{"compound": "Zn3NiTi2O9", "space_group": "P3c1", "method": "r2SCAN", "static dielectric constant ε0": 43.5}
{"compound": "monoclinic Tl₂LuSc₅Te₁₀", "space_group": "C2/m", "system": "(201̄) facet", "method": "r2SCAN", "remark": "perhaps lowered by a distortion", "γ_surf [J/m2]": 0.36}
{"compound": "Pb5Cu2Se6", "space_group": "R-3m", "method": "HSEsol", "formation energy per atom [eV/atom]": -0.50}
{"compound": "trigonal Zr₄P₃Te₂", "space_group": "P3̄m1", "system": "spin-orbit: if heavy", "method": "the Boltzmann equation for a metal (r²SCAN, scaled by Ziman's formula, with PBEsol's spin-orbit correction)", "phonon contribution to the resistivity at 77 K from Ziman's formula with the r2SCAN functional and any spin-orbit coupling (SOC) correction [uOhm cm]": 13.37}
{"compound": "Th2Mn6NiPtP24", "space_group": "R-3", "system": "double counting: fixed, bands: r2scan, kelvin: 600", "method": "r²SCAN+DMFT at 600 K with a fixed double counting, paramagnetic, with an assumed rate for phonons", "remark": "with mostly assumed scattering", "electrical resistivity at 600 K from dynamical mean-field theory [uOhm cm]": 336, "Seebeck coefficient S at T = 600 K from dynamical mean-field theory [μV K⁻¹]": 97}
{"compound": "Mo2GaB", "space_group": "P63/mmc", "method": "PBEsol", "formation energy per atom [eV/atom]": -0.27}
{"compound": "hexagonal Mg₂TeS", "space_group": "P6₃/mmc", "method": "HSE06", "calculated direct band gap [eV]": 1.89, "calculated band gap with SOC [eV]": 1.08}
{"compound": "rhombohedral Ta₃C₂", "space_group": "R3̄m", "method": "r²SCAN+rVV10", "ρ [g/cm^3]": 14.90, "decomposition energy ΔEd (compound minus competing phases) [meV atom⁻¹]": 3, "cohesive energy of the solid [eV/atom]": 8.82, "electronic density of states at the Fermi level N(EF) [per eV per atom]": 0.24}